First-principles data

[DFT (r2SCAN)] Hf2ZrS3Se3 (P31m, no. 157), isolated sheet, 1 layer: hole effective mass (harmonic mean over directions) = 0.225 m_e
[GLLB-SC] Y2C3N6 (C2/m) (remark: doubtful): hole effective mass (harmonic mean over directions) = 1.966 m_e